DFT results

ωB97M-V/SMD//B3LYP-D4 with 12 explicit outer waters plus a DLPNO-CCSD(T) correction found without them run on Cu(H₂O)₄+ + C₂H₃N₄- = Cu(C₂H₄N₄)(OH) + 3 H₂O (in aqueous solution), ligand, in any protonation state: 3-amino-1,2,4-triazole (remark: the same calculation in ωB97M-V/SMD missed its lab check; the method's mean absolute error on like measurements is 2.3 log units) finished: binding constant expressed as log10 K at 25 °C = 13.3
PBE0-D3(BJ)/SMD//B3LYP-D4 with 12 explicit outer waters run on aqueous-phase complex formation step [SnF₃(H₂O)₃]⁺ + F⁻ ⇄ [SnF₄(H₂O)₂] + H₂O (remark: the same calculation in ωB97M-V/SMD missed its lab check; the method's mean absolute error on like measurements is 2.2 log units) finished: binding constant expressed as log10 K at 25 °C = 5.0
PBE0-D3(BJ)/SMD//B3LYP-D4 with no outer waters run on [Sn(H₂O)₅]²⁺ + C₂H₇NO ⇌ [Sn(C₂H₈NO)(OH)(H₂O)₃]²⁺ + H₂O in water, ligand, in any protonation state: ethanolamine (remark: the same calculation in ωB97M-V/SMD missed its lab check; the method's mean absolute error on like measurements is 8.8 log units) finished: binding constant expressed as log10 K at 25 °C = 8.4
ωB97M-V/C-PCM//B3LYP-D4 with no outer waters run on [Bi(H₂O)₈]³⁺(aq) + H₂PO₄⁻(aq) ⇌ [Bi(H₂PO₄)(H₂O)₇]²⁺(aq) + H₂O, ligand, in any protonation state: phosphate (remark: the same calculation in ωB97M-V/SMD missed its lab check) finished: binding constant expressed as log10 K at 25 °C = 13.5
LC-ωPBE-D3(BJ)/SMD//B3LYP-D4 with no outer waters run on the aqueous equilibrium [Ir(NH3)(H2O)5]³⁺ + NH3 ⇌ [Ir(NH3)2(H2O)4]³⁺ + H2O (remark: the same calculation in ωB97M-V/SMD missed its lab check; the method's mean absolute error on like measurements is 8.8 log units) finished: binding constant expressed as log10 K at 25 °C = 15.8
ωB97M-V/SMD//B3LYP-D4 with no outer waters run on displacement of H₂O from [Fe(H₂O)₆]³⁺ by CH₄N₂S to form [Fe(CH₄N₂S)(H₂O)₅]³⁺ in aqueous solution, ligand, in any protonation state: thiourea (remark: this method missed its lab check; the method's mean absolute error on like measurements is 8.1 log units) finished: binding constant expressed as log10 K at 25 °C = 2.6, standard reaction Gibbs energy at 25 °C = -14.6 kJ mol⁻¹
PBE0-D3(BJ)/SMD//B3LYP-D4 with 12 explicit outer waters run on [Co(H₂O)₆]³⁺(aq) + H₂PO₄⁻(aq) ⇌ [Co(H₂PO₄)(H₂O)₅]²⁺(aq) + H₂O, ligand, in any protonation state: phosphate (remark: the same calculation in ωB97M-V/SMD missed its lab check; the method's mean absolute error on like measurements is 2.2 log units; a structure keeps a stray imaginary mode) finished: binding constant expressed as log10 K at 25 °C = 3.2
r2SCAN-D4/SMD//B3LYP-D4 with no outer waters run on displacement of H₂O from [Co(NH₃)(H₂O)₅]³⁺ by NH₃ to form [Co(NH₃)₂(H₂O)₄]³⁺ in aqueous solution (remark: the same calculation in ωB97M-V/SMD missed its lab check; the method's mean absolute error on like measurements is 8.8 log units) finished: binding constant expressed as log10 K at 25 °C = 11.3
LC-ωPBE-D3(BJ)/SMD//B3LYP-D4 with no outer waters run on [Co(H₂O)₆]²⁺ + C₂H₈N₂ = [Co(C₂H₈N₂)(H₂O)₄]²⁺ + 2 H₂O (aqueous), ligand, in any protonation state: ethylenediamine (remark: the same calculation in ωB97M-V/SMD missed its lab check; the method's mean absolute error on like measurements is 8.8 log units) finished: binding constant expressed as log10 K at 25 °C = 14.5
LC-ωPBE-D3(BJ)/SMD//B3LYP-D4 with no outer waters run on reaction of [Mg(H₂O)₆]²⁺ with C₂O₄²⁻ in water to give [Mg(C₂O₄)(H₂O)₄] and 2 H₂O, ligand, in any protonation state: oxalate (remark: the same calculation in ωB97M-V/SMD missed its lab check; the method's mean absolute error on like measurements is 8.8 log units) finished: binding constant expressed as log10 K at 25 °C = 12.4
ωB97M-V/SMD//B3LYP-D4 with 12 explicit outer waters plus a DLPNO-CCSD(T) correction found without them run on the aqueous equilibrium [Pd(H2O)4]²⁺ + C2H8N2 ⇌ [Pd(C2H8N2)(H2O)2]²⁺ + 2 H2O, ligand, in any protonation state: ethylenediamine (remark: the same calculation in ωB97M-V/SMD missed its lab check; the method's mean absolute error on like measurements is 2.3 log units; a structure keeps a stray imaginary mode) finished: binding constant expressed as log10 K at 25 °C = 27.2
ωB97M-V/SMD//B3LYP-D4 with 12 explicit outer waters run on the aqueous equilibrium [Al(H2O)6]³⁺ + C6H5O⁻ ⇌ [Al(C6H5O)(H2O)5]²⁺ + H2O, ligand, in any protonation state: phenolate (remark: this method missed its lab check; the method's mean absolute error on like measurements is 1.8 log units) finished: binding constant expressed as log10 K at 25 °C = 4.1, standard reaction Gibbs energy at 25 °C = -23.4 kJ mol⁻¹